Relaxed structures from a DFT study of interstitial H near the interface of SiO2 on GaN(1-100)

They can include metastable forms and reference structures, such as a clean host or a free molecule. Learned potentials proposed many of the starting structures, and made any amorphous part.

A periodic cell (Ga80H5N80O70Si35, charge -1), relaxed in r2SCAN:
270
Lattice="12.7344 0 0 0 10.3688 0 -0.7418 0.9081 25.2844" pbc="T T T"
N 10.875 4.729 0.39
Ga 10.887 2.756 0.579
N 4.562 4.867 0.645
Ga 10.915 7.96 0.632
Ga 1.375 8.065 0.607
N 10.833 9.915 0.636
N 1.45 10.056 0.587
Ga 1.388 2.817 0.672
N 7.694 4.637 0.685
N 1.382 4.771 0.658
Ga 7.712 8.04 0.67
Ga 4.578 2.909 0.8
Ga 4.533 8.088 0.804
N 4.608 10.041 0.815
Ga 7.713 2.724 0.93
N 7.68 10.008 0.885
Ga 12.503 0.261 1.485
Ga 9.319 5.387 1.529
Ga 12.463 5.446 1.456
N 12.493 2.212 1.556
Ga 2.949 5.503 1.598
N 9.316 7.334 1.591
N 12.526 7.398 1.571
Ga 9.325 0.237 1.709
Ga 2.971 0.306 1.683
N 9.386 2.181 1.708
N 2.964 2.256 1.67
Ga 6.157 5.45 1.66
N 2.904 7.445 1.665
N 6.144 7.394 1.674
Ga 6.133 0.29 1.828
N 6.097 2.229 1.823
N 12.479 4.806 3.33
Ga 12.487 2.844 3.403
N 2.948 4.828 3.428
N 9.317 4.794 3.397
Ga 9.311 7.991 3.433
Ga 12.504 8.026 3.408
N 12.504 9.992 3.356
Ga 9.343 2.843 3.508
Ga 2.945 2.873 3.496
N 6.131 4.819 3.489
Ga 2.922 8.045 3.496
Ga 6.135 8.02 3.515
N 9.318 9.949 3.503
N 2.946 10.002 3.485
Ga 6.127 2.871 3.603
N 6.124 9.968 3.595
Ga 1.327 5.447 4.33
Ga 10.914 5.437 4.327
N 10.914 7.385 4.335
Ga 7.742 0.245 4.449
Ga 10.931 0.245 4.356
Ga 1.331 0.267 4.358
N 1.333 2.223 4.361
N 4.515 2.219 4.447
N 7.751 2.204 4.438
N 10.934 2.2 4.387
Ga 7.743 5.44 4.39
Ga 4.525 5.459 4.401
N 1.331 7.398 4.383
N 4.52 7.404 4.409
N 7.736 7.384 4.404
Ga 4.518 0.265 4.454
Ga 10.903 2.846 6.22
Ga 1.34 2.852 6.208
N 1.337 4.806 6.175
N 4.535 4.804 6.229
N 7.727 4.797 6.223
N 10.893 4.798 6.172
Ga 1.343 8.029 6.225
Ga 10.889 8.026 6.173
N 1.343 9.987 6.191
N 10.904 9.98 6.186
Ga 7.732 2.844 6.27
Ga 4.527 2.852 6.272
Ga 4.525 8.027 6.262
Ga 7.716 8.022 6.252
N 4.522 9.978 6.262
N 7.721 9.974 6.264
Ga 12.489 0.261 7.11
N 2.923 2.202 7.133
N 12.487 2.21 7.12
Ga 2.928 5.446 7.134
Ga 9.319 5.433 7.148
Ga 12.479 5.437 7.118
N 9.322 7.385 7.135
N 12.462 7.384 7.079
Ga 9.325 10.617 7.146
N 6.132 2.202 7.164
N 9.324 2.204 7.169
Ga 6.132 5.435 7.165
N 2.93 7.396 7.165
N 6.12 7.386 7.168
Ga 2.925 10.613 7.16
Ga 6.118 10.612 7.176
Ga 12.442 8.039 8.9
N -0.257 9.992 8.923
Ga 2.943 2.845 8.964
Ga 6.127 2.837 9.007
Ga 9.301 2.844 9.017
Ga -0.262 2.851 8.955
N 2.935 4.799 8.956
N 6.137 4.789 8.995
N 9.311 4.793 8.986
N 12.469 4.795 8.955
Ga 2.931 8.01 9.049
Ga 6.1 8.007 9.036
Ga 9.309 8.024 8.977
N 2.931 9.966 8.981
N 6.114 9.963 8.992
N 9.31 9.98 8.97
N 1.334 2.209 9.829
N 1.239 7.392 9.789
N 4.531 2.161 9.873
N 10.899 2.213 9.914
Ga 4.525 5.444 9.912
Ga 10.897 5.426 9.927
Ga 1.335 5.462 9.874
N 7.731 7.359 9.882
N 10.903 7.379 9.89
Ga 1.334 10.62 9.871
Ga 4.517 10.557 9.948
Ga 7.703 10.621 9.888
Ga 10.913 10.624 9.873
N 7.708 2.211 9.957
Ga 7.729 5.405 9.953
N 4.535 7.385 10.002
Ga 1.371 2.892 11.622
H 2.734 7.598 11.618
Ga 4.519 2.829 11.681
N 4.55 4.773 11.7
N 1.396 4.863 11.701
Ga 7.769 8.022 11.686
Ga 10.959 8.014 11.715
Ga 1.269 8.059 11.658
N 1.314 9.982 11.668
N 7.712 9.973 11.686
N 10.935 9.963 11.675
Ga 7.678 2.836 11.829
Ga 10.917 2.868 11.752
N 7.765 4.776 11.813
N 10.899 4.814 11.781
N 4.517 9.912 11.772
Ga 4.515 7.963 12.027
N 2.91 2.168 12.51
N -0.196 2.168 12.582
N 9.322 2.157 12.624
N 9.372 7.427 12.638
Ga 9.325 10.593 12.566
N 6.066 2.119 12.741
Ga -0.188 5.376 12.709
Ga 6.119 5.387 12.7
N 6.324 7.325 12.733
Ga 2.901 10.539 12.706
Ga 6.116 10.515 12.7
Ga -0.227 10.569 12.651
Ga 9.335 5.446 12.807
Ga 3.019 5.454 12.788
N -0.197 7.34 12.799
N 3.572 7.112 13.524
H 9.366 2.425 13.61
Si -0.008 2.761 14.219
Si 2.824 2.785 14.157
O -0.226 4.347 14.225
O 2.739 4.359 14.181
O 5.905 4.387 14.213
Si 9.384 8.204 14.24
O 6.224 9.549 14.246
O -0.154 9.626 14.222
O 9.361 9.8 14.175
H 2.81 10.143 14.174
Si 5.696 2.81 14.342
Si 6.55 7.981 14.378
Si 12.3 8.068 14.435
O 9.374 4.98 14.581
O 1.432 2.213 14.768
O 4.214 2.294 14.814
O 10.767 7.711 14.893
O 11.586 1.948 15.033
O 8.044 7.665 14.95
Si 3.999 7.267 15.15
O 5.617 7.118 15.355
O 6.598 2.138 15.472
O 0.349 7.351 15.663
O 3.801 8.765 15.844
O 3.265 6.197 16.118
Si 9.284 4.695 16.16
Si 11.327 2.306 16.581
O 10.325 3.54 16.615
O 7.833 4.119 16.573
Si 7.212 2.673 16.856
O 8.229 1.472 17.14
O 9.552 5.883 17.223
O -0.008 2.742 17.257
Si 0.217 7.494 17.292
O 10.76 1.033 17.405
Si 3.965 9.107 17.412
O 0.477 9.073 17.551
Si 2.942 6.344 17.686
O 2.856 10.255 17.734
O 1.345 6.508 17.914
O 6.248 2.845 18.133
O 11.572 7.154 18.058
O 5.352 9.609 18.108
Si 9.349 1.103 18.199
O 3.674 7.702 18.196
O 3.534 5.079 18.493
Si 1.457 9.937 18.484
Si 10.166 6.531 18.559
Si 0.421 2.467 18.787
O 8.996 10.089 18.877
O 0.755 0.91 18.999
O 1.683 3.368 19.101
O 9.06 7.575 19.096
O 9.423 2.289 19.304
Si 3.108 3.907 19.519
Si 5.752 2.472 19.615
O 4.156 2.691 19.565
O 1.81 9.003 19.734
Si 5.671 9.773 19.706
O 11.976 2.925 19.777
O 10.433 5.603 19.894
Si 8.597 8.899 19.867
O 6.077 0.944 19.993
O 6.987 8.898 20.123
Si 10.594 2.416 20.419
O 4.344 9.421 20.599
O 6.434 3.382 20.778
O 3.187 7.112 20.924
Si 2.905 8.69 20.859
O 10.862 0.927 20.961
O 3.04 4.508 21.014
O 8.133 5.365 21.118
O 5.394 5.745 21.236
O 9.453 9.079 21.247
Si 9.74 5.108 21.284
O 10.077 3.528 21.468
Si 6.675 4.784 21.538
Si 3.798 5.799 21.586
O 12.073 9 21.773
Si 10.728 9.924 21.804
O 2.084 9.106 22.183
O 10.312 5.801 22.673
Si 0.596 9.288 22.794
O 0.33 10.882 23.096
O 6.721 4.701 23.162
O 3.431 5.79 23.172
O 10.543 10.447 23.318
O 2.625 0.926 23.831
O 8.206 11.066 23.808
O 8.249 6.654 23.938
O 5.418 11.107 23.869
Si 9.856 6.497 24.076
O 5.607 6.833 24.105
Si 1.088 1.31 24.249
Si 6.887 5.883 24.242
O 0.531 8.437 24.162
Si 9.738 1.06 24.277
O 10.08 2.626 24.348
O 10.429 7.954 24.346
O 0.768 2.872 24.351
Si 4.022 6.65 24.387
H 6.989 8.764 24.444
Si 6.853 1.195 24.529
Si 4.024 1.335 24.491
O 4.072 2.931 24.538
O 3.47 8.135 24.519
O 6.948 2.767 24.649
H 0.677 6.024 24.978

A periodic cell (Ga80H5N80O70Si35, charge -1), relaxed in r2SCAN:
270
Lattice="12.7344 0 0 0 10.3688 0 -0.7418 0.9081 25.2844" pbc="T T T"
N 10.896 4.712 0.405
Ga 10.909 2.738 0.588
N 4.575 4.852 0.622
Ga 10.935 7.944 0.646
Ga 1.394 8.052 0.606
N 10.855 9.898 0.636
N 1.468 10.042 0.592
Ga 1.406 2.803 0.681
N 7.715 4.62 0.688
N 1.398 4.757 0.661
Ga 7.743 8.026 0.683
Ga 4.596 2.894 0.798
Ga 4.552 8.071 0.801
N 4.626 10.026 0.818
Ga 7.736 2.709 0.94
N 7.702 9.995 0.892
Ga 12.523 0.245 1.494
Ga 9.34 5.371 1.542
Ga 12.484 5.431 1.469
N 12.514 2.196 1.565
Ga 6.173 5.436 1.649
Ga 2.969 5.489 1.593
N 9.344 7.32 1.615
N 12.55 7.384 1.58
Ga 9.351 0.219 1.718
Ga 2.989 0.291 1.689
N 2.985 2.242 1.675
N 9.409 2.164 1.716
N 2.922 7.431 1.667
N 6.164 7.379 1.669
Ga 6.152 0.276 1.831
N 6.115 2.215 1.823
N 12.505 4.792 3.34
Ga 12.512 2.829 3.412
N 2.971 4.816 3.426
N 9.348 4.78 3.408
Ga 12.531 8.013 3.423
N 12.529 9.977 3.365
Ga 9.374 2.828 3.517
Ga 2.967 2.861 3.5
N 6.153 4.807 3.481
Ga 2.94 8.031 3.501
Ga 6.16 8.007 3.511
Ga 9.351 7.976 3.461
N 9.351 9.934 3.514
N 2.967 9.989 3.49
Ga 6.151 2.859 3.602
N 6.15 9.956 3.598
Ga 1.351 5.436 4.34
Ga 10.946 5.425 4.345
Ga 7.771 0.233 4.45
Ga 10.963 0.227 4.378
Ga 1.353 0.254 4.37
N 1.358 2.211 4.369
N 4.539 2.207 4.446
N 7.776 2.192 4.436
N 10.963 2.185 4.4
Ga 4.549 5.448 4.396
Ga 7.768 5.427 4.386
N 1.355 7.386 4.405
N 4.544 7.393 4.406
N 7.759 7.371 4.402
N 10.956 7.374 4.377
Ga 4.541 0.253 4.454
Ga 1.361 2.84 6.216
Ga 10.94 2.834 6.234
N 1.362 4.795 6.183
N 4.561 4.796 6.224
N 7.757 4.785 6.218
N 10.935 4.789 6.189
Ga 7.75 8.012 6.246
Ga 10.956 8.008 6.235
N 1.367 9.974 6.201
N 10.947 9.963 6.21
Ga 4.553 2.844 6.27
Ga 7.766 2.833 6.267
Ga 1.362 8.018 6.257
Ga 4.55 8.02 6.255
N 4.547 9.97 6.262
N 7.755 9.964 6.264
N 2.95 2.191 7.131
N 12.518 2.193 7.14
Ga 2.953 5.433 7.133
Ga 9.352 5.421 7.148
N 9.349 7.371 7.123
N 6.162 2.197 7.156
N 9.355 2.188 7.168
Ga 6.163 5.429 7.15
Ga 12.515 5.438 7.152
N -0.206 7.386 7.199
N 2.964 7.384 7.171
N 6.146 7.38 7.16
Ga -0.209 10.606 7.153
Ga 2.947 10.606 7.16
Ga 6.15 10.608 7.163
Ga 9.362 10.601 7.155
Ga -0.228 2.828 8.976
Ga 2.967 2.828 8.961
Ga 6.164 2.84 8.993
Ga 9.335 2.826 9.015
N -0.224 4.777 8.977
N 2.97 4.775 8.952
N 6.167 4.792 8.983
N 9.334 4.765 8.976
Ga 2.981 8.014 9.036
Ga 6.137 8.017 9.014
Ga 9.344 8.004 8.964
N -0.211 9.982 8.971
N 2.958 9.965 8.981
N 6.144 9.967 8.979
N 9.346 9.967 8.979
Ga -0.203 8.018 9.111
N 1.372 2.182 9.848
N 4.567 2.179 9.862
N 7.736 2.209 9.95
N 10.926 2.203 9.931
Ga 1.38 5.418 9.895
Ga 4.556 5.443 9.879
Ga 7.765 5.412 9.929
Ga 10.914 5.391 9.938
N 10.874 7.31 9.881
N 7.749 7.362 9.858
Ga 1.378 10.589 9.934
Ga 4.548 10.586 9.916
Ga 7.738 10.621 9.881
Ga 10.938 10.61 9.918
N 1.454 7.336 9.977
N 4.559 7.391 9.986
H -0.234 8.593 10.983
Ga 1.387 2.863 11.636
Ga 4.551 2.857 11.661
N 1.368 4.821 11.714
N 4.561 4.809 11.68
Ga 7.798 8.039 11.652
Ga 11.037 8.047 11.708
N 4.542 9.954 11.729
N 7.717 9.987 11.678
N 10.882 10.03 11.748
Ga 10.934 2.84 11.779
Ga 7.708 2.855 11.81
N 7.79 4.794 11.788
N 10.911 4.781 11.794
Ga 1.173 8.072 11.832
N 1.436 9.998 11.772
Ga 4.559 8.017 11.88
N 2.962 2.231 12.522
N -0.162 2.143 12.606
Ga 6.149 5.398 12.647
N 6.272 7.345 12.624
N 9.366 7.445 12.636
Ga 9.296 10.621 12.624
N 6.089 2.147 12.719
N 9.317 2.185 12.661
Ga 2.976 5.453 12.671
Ga -0.214 10.541 12.675
Ga 6.132 10.545 12.667
Ga 2.983 10.609 12.741
Ga -0.207 5.334 12.77
Ga 9.363 5.469 12.791
N -0.236 7.232 12.99
N 3.187 7.348 13.166
H 9.341 2.494 13.635
Si 0.042 2.729 14.241
Si 2.896 2.869 14.158
O 5.999 4.424 14.179
O 2.857 4.453 14.157
Si 9.26 8.191 14.248
O 6.123 9.547 14.201
O -0.21 9.58 14.24
O 9.181 9.789 14.213
H 2.965 10.311 14.224
Si 5.761 2.853 14.318
O -0.21 4.303 14.277
Si 6.412 7.972 14.271
Si 12.175 8.038 14.523
O 9.449 5.031 14.575
O 1.518 2.28 14.781
O 4.28 2.38 14.83
Si 3.692 7.457 14.897
O 7.875 7.606 14.89
O 5.284 7.093 15.022
O 10.623 7.755 14.975
O 11.669 1.876 15.058
O 6.688 2.171 15.421
O 3.709 8.903 15.702
O 0.186 7.383 15.797
O 2.911 6.436 15.887
Si 9.365 4.716 16.146
O 7.905 4.157 16.543
Si 11.37 2.286 16.584
O 10.37 3.52 16.568
Si 7.272 2.715 16.817
O 8.247 1.489 17.145
O 9.659 5.872 17.241
O 0.028 2.738 17.26
Si 3.921 9.171 17.293
O 10.785 1.039 17.429
Si 0.123 7.603 17.402
Si 2.82 6.433 17.508
O 0.411 9.188 17.593
O 2.823 10.31 17.667
O 1.278 6.614 17.974
O 3.656 7.732 18.01
O 5.312 9.647 18.011
O 6.283 2.945 18.061
Si 9.361 1.087 18.197
O 3.453 5.117 18.206
O 11.508 7.306 18.227
Si 1.458 10.014 18.486
Si 10.14 6.544 18.62
Si 0.433 2.53 18.805
O 9.032 10.034 18.809
O 0.837 0.997 19.069
O 1.636 3.505 19.121
O 8.951 7.513 19.132
O 9.404 2.247 19.332
O 4.138 2.787 19.382
Si 3.111 4.025 19.356
Si 5.729 2.557 19.516
Si 5.644 9.85 19.609
O 1.837 9.038 19.693
O 11.946 2.95 19.758
Si 8.566 8.9 19.84
O 6.052 1.024 19.866
O 10.44 5.6 19.932
O 6.953 8.981 20.059
Si 10.595 2.398 20.423
O 4.329 9.546 20.533
O 6.37 3.441 20.725
O 3.154 4.646 20.841
Si 2.922 8.772 20.833
O 10.901 0.912 20.947
O 3.283 7.217 20.887
O 8.165 5.336 21.152
O 5.481 5.854 21.219
O 9.438 9.091 21.213
Si 9.767 5.082 21.319
O 10.088 3.498 21.488
Si 6.685 4.804 21.53
Si 3.88 5.891 21.525
O 12.072 8.988 21.773
Si 10.725 9.912 21.787
O 2.081 9.14 22.157
O 10.354 5.77 22.701
Si 0.596 9.291 22.789
O 3.481 5.815 23.104
O 0.327 10.88 23.105
O 6.688 4.686 23.155
O 10.539 10.432 23.301
O 2.637 0.908 23.835
O 8.219 11.057 23.812
O 8.271 6.606 23.927
O 5.435 11.092 23.877
Si 9.877 6.473 24.094
O 5.633 6.833 24.121
Si 6.898 5.859 24.242
O 0.551 8.433 24.154
Si 9.754 1.044 24.278
Si 1.101 1.299 24.255
O 10.101 2.609 24.355
O 0.789 2.862 24.358
Si 4.042 6.641 24.364
O 10.435 7.937 24.357
Si 6.869 1.185 24.537
Si 4.037 1.319 24.495
O 4.083 2.915 24.536
O 3.483 8.123 24.511
H 7.054 8.741 24.458
O 6.967 2.758 24.655
H 0.688 6.006 24.981

A periodic cell (Ga80H5N80O70Si35, charge +1), relaxed in HSE06:
270
Lattice="12.7344 0 0 0 10.3688 0 -0.7418 0.9081 25.2844" pbc="T T T"
N 10.887 4.697 0.419
Ga 10.901 2.723 0.585
N 4.571 4.835 0.631
Ga 10.928 7.931 0.638
Ga 1.39 8.041 0.6
N 10.849 9.885 0.637
N 1.461 10.031 0.596
Ga 1.401 2.791 0.674
N 7.707 4.608 0.695
N 1.392 4.744 0.663
Ga 7.733 8.015 0.676
Ga 4.591 2.877 0.794
Ga 4.549 8.056 0.794
N 4.62 10.01 0.82
Ga 7.728 2.694 0.927
N 7.695 9.983 0.894
Ga 12.516 0.235 1.482
Ga 9.331 5.36 1.533
Ga 12.478 5.421 1.457
N 12.508 2.185 1.565
Ga 6.168 5.425 1.643
Ga 2.964 5.478 1.583
N 9.334 7.309 1.609
N 12.543 7.373 1.577
Ga 9.343 0.209 1.707
Ga 2.985 0.28 1.678
N 2.979 2.23 1.675
N 9.4 2.153 1.716
N 2.918 7.419 1.663
N 6.159 7.368 1.673
Ga 6.147 0.266 1.823
N 6.112 2.204 1.824
N 12.5 4.783 3.34
Ga 12.506 2.821 3.4
N 2.969 4.808 3.427
N 9.339 4.772 3.409
Ga 9.339 7.97 3.44
Ga 12.524 8.005 3.403
N 12.523 9.97 3.366
Ga 9.366 2.82 3.506
Ga 2.965 2.853 3.489
N 6.152 4.8 3.486
Ga 2.941 8.024 3.482
Ga 6.161 8 3.502
N 9.346 9.928 3.514
N 2.965 9.982 3.491
Ga 6.149 2.852 3.593
N 6.149 9.949 3.6
Ga 1.347 5.427 4.317
Ga 10.937 5.416 4.324
Ga 1.349 0.248 4.351
Ga 4.54 0.249 4.438
Ga 7.769 0.228 4.44
Ga 10.957 0.224 4.361
N 1.353 2.204 4.369
N 4.536 2.203 4.447
N 7.773 2.188 4.444
N 10.957 2.179 4.4
Ga 4.547 5.441 4.381
Ga 7.765 5.422 4.379
N 1.352 7.378 4.387
N 4.545 7.387 4.4
N 7.759 7.367 4.415
N 10.943 7.366 4.359
Ga 1.36 2.836 6.198
Ga 10.933 2.828 6.218
N 1.36 4.792 6.179
N 4.562 4.797 6.226
N 7.756 4.79 6.23
N 10.923 4.783 6.183
Ga 1.365 8.016 6.208
Ga 4.559 8.022 6.225
Ga 7.753 8.013 6.247
Ga 10.928 8.01 6.184
N 1.365 9.973 6.202
N 10.943 9.965 6.212
Ga 4.554 2.844 6.256
Ga 7.764 2.835 6.259
N 4.548 9.972 6.262
N 7.759 9.965 6.272
N 2.948 2.199 7.134
N 12.516 2.192 7.142
Ga 2.953 5.429 7.106
Ga 6.16 5.433 7.141
Ga 9.351 5.425 7.14
Ga 12.504 5.417 7.111
N 2.965 7.383 7.14
N 12.506 7.371 7.127
Ga 2.946 10.617 7.132
Ga 6.15 10.614 7.146
Ga 9.362 10.608 7.148
Ga 12.523 10.611 7.129
N 6.16 2.203 7.162
N 9.354 2.196 7.18
N 6.143 7.386 7.17
N 9.36 7.379 7.156
Ga 2.964 2.831 8.949
N 2.96 4.789 8.95
Ga -0.257 8.029 8.93
Ga -0.229 2.82 8.963
Ga 9.342 2.843 9.009
Ga 6.165 2.857 8.98
N -0.239 4.777 8.966
N 6.162 4.812 8.995
N 9.348 4.795 8.994
Ga 3.005 8.044 8.953
Ga 6.143 8.028 9.002
Ga 9.359 8.023 8.983
N -0.213 9.97 8.978
N 2.966 9.981 8.976
N 6.146 9.978 8.978
N 9.356 9.979 8.996
Ga 1.36 5.411 9.845
N 1.371 7.356 9.756
N 1.371 2.165 9.861
N 4.567 2.208 9.871
N 7.739 2.23 9.949
N 10.932 2.203 9.943
Ga 7.765 5.421 9.928
Ga 10.926 5.418 9.937
Ga 4.547 5.458 9.868
N 7.759 7.375 9.874
Ga 1.384 10.554 9.918
Ga 4.559 10.617 9.889
Ga 7.736 10.642 9.861
Ga 10.947 10.615 9.904
N 4.526 7.414 9.991
N 10.958 7.378 9.953
H 1.335 7.732 10.695
Ga 1.39 2.898 11.618
Ga 4.565 2.894 11.66
N 1.363 4.875 11.688
N 4.542 4.857 11.688
Ga 7.777 8.055 11.654
N 4.546 9.996 11.719
N 7.725 10.001 11.665
Ga 7.716 2.867 11.803
Ga 10.938 2.874 11.766
N 7.785 4.81 11.798
N 10.9 4.817 11.801
Ga 10.989 8.005 11.781
N 1.404 9.918 11.775
N 10.972 9.96 11.753
Ga 4.569 8.071 11.856
N 2.96 2.273 12.522
N -0.149 2.171 12.602
N 9.342 2.177 12.629
N 6.238 7.37 12.627
Ga 9.321 10.619 12.565
N 6.096 2.178 12.722
Ga -0.212 5.348 12.743
Ga 6.146 5.412 12.651
Ga 2.959 5.464 12.659
N 9.342 7.464 12.674
Ga -0.196 10.601 12.651
Ga 6.151 10.583 12.664
Ga 3.009 10.696 12.681
Ga 9.337 5.471 12.821
N -0.267 7.267 12.999
Ga 1.424 8.374 12.955
N 3.113 7.419 13.275
H 9.364 2.432 13.616
H 2.861 10.203 14.133
Si 0.056 2.747 14.25
Si 2.901 2.91 14.168
O -0.208 4.317 14.25
O 5.978 4.446 14.176
O 2.845 4.491 14.152
O 0.144 9.411 14.184
O 6.074 9.572 14.182
O 9.156 9.851 14.175
Si 5.767 2.876 14.331
Si 6.383 8.01 14.271
Si 9.211 8.261 14.259
O 9.422 5.126 14.608
Si 12.13 7.98 14.599
O 1.532 2.307 14.78
O 4.278 2.397 14.812
O 7.843 7.676 14.899
O 11.725 1.821 15.036
O 5.288 7.088 15.016
Si 3.717 7.461 15.015
O 10.588 7.926 15.021
O 6.678 2.2 15.439
O 0.12 7.274 15.831
O 3.725 8.916 15.752
O 2.921 6.423 15.944
Si 9.345 4.704 16.16
O 10.315 3.444 16.421
Si 11.334 2.237 16.555
O 7.884 4.167 16.565
Si 7.253 2.723 16.855
O 8.212 1.486 17.168
O 10.734 0.97 17.34
O -0.059 2.743 17.277
O 9.717 5.807 17.275
Si 3.92 9.177 17.36
Si 0.122 7.54 17.454
Si 2.831 6.406 17.577
O 0.458 9.117 17.559
O 2.814 10.309 17.692
O 1.279 6.554 18
O 3.643 7.726 18.039
O 5.313 9.634 18.049
O 6.262 2.943 18.09
Si 9.352 1.062 18.185
O 3.477 5.098 18.246
O 11.508 7.284 18.268
Si 1.445 9.983 18.494
Si 10.138 6.518 18.659
Si 0.414 2.505 18.803
O 9.011 10.025 18.815
O 0.761 0.952 19.017
O 1.671 3.428 19.036
O 8.946 7.503 19.112
O 9.481 2.247 19.277
Si 3.104 3.994 19.386
O 4.154 2.785 19.458
Si 5.74 2.542 19.559
O 1.834 9.024 19.705
Si 5.649 9.834 19.651
O 11.991 2.942 19.818
Si 8.564 8.882 19.846
O 6.058 1.006 19.886
O 10.43 5.591 19.968
O 6.954 8.958 20.078
Si 10.613 2.386 20.43
O 4.323 9.531 20.55
O 6.413 3.402 20.756
O 10.885 0.894 20.945
O 3.059 4.646 20.852
O 3.285 7.205 20.907
Si 2.918 8.757 20.856
O 8.15 5.331 21.167
O 5.437 5.775 21.219
O 9.446 9.067 21.204
Si 9.745 5.059 21.345
O 10.062 3.473 21.48
Si 3.843 5.859 21.539
Si 6.678 4.78 21.55
O 12.068 8.979 21.774
Si 10.721 9.897 21.789
O 2.069 9.133 22.163
O 10.334 5.73 22.727
Si 0.585 9.279 22.795
O 3.466 5.788 23.119
O 0.317 10.864 23.114
O 6.692 4.683 23.172
O 10.524 10.417 23.299
O 2.628 0.894 23.843
O 8.211 11.037 23.82
O 5.426 11.072 23.883
O 8.265 6.607 23.954
Si 9.869 6.454 24.108
O 5.622 6.819 24.13
O 0.544 8.42 24.155
Si 9.743 1.029 24.277
Si 1.095 1.285 24.256
Si 6.893 5.858 24.252
O 10.09 2.59 24.362
O 0.782 2.845 24.361
Si 4.033 6.62 24.369
O 10.44 7.91 24.366
H 7.03 8.734 24.446
Si 6.859 1.166 24.535
Si 4.03 1.302 24.495
O 4.078 2.894 24.541
O 3.471 8.096 24.519
O 6.955 2.737 24.652
H 0.682 5.99 24.983
